gallium mononitride (GaN), manganese on the gallium site neighboring aluminum on the gallium site, charge -1, spin 5/2, about C1 symmetry, nucleus: Ga with 4 N at 1.90 to 1.96 Å, 3.18 Å from the atom with the most spin by HSE06 → quadrupole coupling eQVzz/h of ⁶⁹Ga -13.3 MHz, field-gradient asymmetry η 0.30, net spin on the atom (in its Voronoi cell) 0.010 electrons, net s spin on the atom (in its PAW sphere) 0.002 electrons, net p spin on the atom (in its PAW sphere) 0.002 electrons, net d spin on the atom (in its PAW sphere) 0.003 electrons